Compound; Space group; Case; Theory; Remark; Formation enthalpy [eV]
Pd2Pt2GeSi; No. 47; neutral Pt-on-Si antisite defect, 24-atom host supercell, chemical potentials taken from the elemental phases; PBEsol; -; 3.5
Hf2SSe2Te; No. 156; neutral Se-on-Te antisite defect, 24-atom host supercell, chemical potentials taken from the elemental phases; PBE; doubtful: it includes the strain energy of another functional's geometry; -0.9
TaBaO3; No. 221; neutral Ba vacancy defect, 35-atom host supercell, chemical potentials taken from the elemental phases; r2SCAN; doubtful: it includes the strain energy of another functional's geometry; 1.6
Mo3WS6Se2; No. 187; neutral Mo vacancy defect (site 2 of 2), 36-atom host supercell, chemical potentials taken from the elemental phases; PBE; doubtful: it includes the strain energy of another functional's geometry; 6.6
In2GaAlO6; R3; neutral In vacancy (site 1 of 2), 40-atom cell, from the pure elements; AM05; doubtful: it includes the strain energy of another functional's geometry; 8.4
HfTaS3Se; P3m1; neutral S vacancy (site 1 of 3), 24-atom cell, from the pure elements; PBE+D3(BJ); -; 3.9
InAlPSb; P3m1; neutral P-on-Al antisite, 36-atom cell, from the pure elements; PBEsol; doubtful; 1.7
Al2Zr4CN; No. 164; neutral C-on-N antisite defect, 32-atom host supercell, chemical potentials taken from the elemental phases; PBEsol; -; 1.8